Compound, Space group, Case, expt., Functional, Result
Zn₃Sn₃Se₄Te₂, C2/m, -, -, DFT (r2SCAN), density 6.163 g/cm³; mean distance to the nearest neighbour 2.717 Å; lattice constant a 12.80 Å; lattice constant b 5.921 Å; lattice constant c 8.299 Å; β of the conventional cell 105.7 °
Cd₂HgZn₂Te₅, R3m, "ordered, space group R3m, 30% unlike pairs", -, DFT (r2SCAN), density 6.084 g/cm³; mean distance to the nearest neighbour 2.730 Å; lattice constant a 4.511 Å; lattice constant c 111.0 Å
W₅Mo₄Fe, P4/mmm, -, -, DFT (PBEsol), density 14.95 g/cm³; mean distance to the nearest neighbour 2.689 Å; lattice constant a 3.133 Å; lattice constant c 15.38 Å; mean distance from the W site to its first shell of neighbours 2.786 Å
La₂YBiSb, Pmc2₁, -, -, DFT (r2SCAN), density 7.094 g/cm³; mean distance to the nearest neighbour 3.232 Å; lattice constant a 4.474 Å; lattice constant b 8.545 Å; lattice constant c 8.542 Å; mean distance from the Bi site to its 9 nearest neighbours 3.400 Å
WTi₂S₆, P6̄m2, -, -, r2SCAN+D3(BJ), density 4.552 g/cm³; mean distance to the nearest neighbour 2.418 Å; lattice constant a 3.267 Å; lattice constant c 18.63 Å; mean distance from the Ti site to its 6 nearest neighbours 2.416 Å
CsRb3Ir2Sb4, Amm2, -, -, DFT (r2SCAN), density 5.332 g/cm³; mean distance to the nearest neighbour 2.968 Å; lattice constant a 7.190 Å; lattice constant b 9.054 Å; lattice constant c 12.06 Å; mean distance from the Ir site to its 4 nearest neighbours 2.643 Å
L12 VPd₃, -, "biaxial ε_∥ = +0.5%, (001) plane", -, DFT (r2SCAN), density 10.49 g/cm³; mean distance to the nearest neighbour 2.742 Å; shortest distance from V to its first shell of neighbours 2.742 Å; longest distance from V to its first shell of neighbours 2.755 Å
wurtzite ZnS, P6₃mc, -, "density = 4.09 g/cm³ (wurtzite 2H, X-ray density), a = 3.823, c = 6.256 Å (2H wurtzite, pure end member of linear composition fit)", hybrid DFT (HSE06), density 4.049 g/cm³; mean distance to the nearest neighbour 2.349 Å; lattice constant a 3.834 Å; lattice constant c 6.279 Å; shortest distance from Zn to another atom 2.349 Å